crystal  symmetry  case  functional  result
AgZn₂AlS₄ (silver zinc aluminum sulfide)  I4̄2m, no. 121  -  DFT-HSE06  calculated minimum vertical gap between the valence and conduction bands 3.14 eV
Cs₂Gd₄Cu₄S₉ (cesium gadolinium copper sulfide)  C2/m, no. 12  (201̄) slab  DFT-r2SCAN  surface energy γ 0.6 J m⁻²
intermetallic Nb₃Cu  P4/nmm, no. 129  (104) slab  DFT-r2SCAN  work function Φ 4.4 eV
ScReAl  Imma  -  DFT-r2SCAN  plasma frequency anisotropy ωp,mid/ωp,max along the principal axes 0.98; solar absorptivity of a planar surface 41 %; luminous transmittance in daylight (200 nm film) 0.00 %; localized surface plasmon resonance quality factor −ε1/ε2 at 555 nm 0.01; R(555 nm) 53 %; difference in reflectivity between polarization directions at a wavelength of 555 nm 8 points